Computed values

Within ωB97M-V//ωB97X-D3(BJ), gaseous RuI2(CO)4 (name: tetracarbonyldiiodoruthenium) is found to have a Ru 4d share of the extra electron's orbital in the fragmented anion of 43 %, a C 2p share of the extra electron's orbital in the fragmented anion of 15 %, a I 5p share of the extra electron's orbital in the fragmented anion of 14 %, a C 2s share of the extra electron's orbital in the fragmented anion of 14 %, a O 2p share of the extra electron's orbital in the fragmented anion of 6 % and a share of the extra electron's orbital in the fragmented anion that lies outside the free atoms' occupied shells of 6 %.